hydroxylated monoclinic HfO2(001) surface (7.6 bridging OH/nm²), C atom (bonded to 3 H and N; one of 2 alike) of intact adsorbed HNMe2, 0.95 nm⁻² coverage | r²SCAN+rVV10 | shortest C-H bond distance: 1.09 Å | maximum C–H bond length: 1.10 Å | carbon–nitrogen bond length: 1.48 Å | height z (z = 0 at the top heavy atom of the adsorbate-free surface): 1.6 Å
β-Si3N4(0001) surface with 6.0 F and 6.0 NH per nm², C atom (in C2H6N; bonded to 3 H and N; one of 2 alike) of reacted Zr(NMe2)4 (split into C6H18FN3Zr (with F from the slab, with no bond to the surface) and C2H6N (on Si)), 0.67 nm⁻² coverage | r²SCAN+rVV10 (remark: other products may be lower) | shortest C-H bond distance: 1.09 Å | maximum C–H bond length: 1.10 Å | carbon–nitrogen bond length: 1.45 Å | height z (z = 0 at the top heavy atom of the adsorbate-free surface): 0.9 Å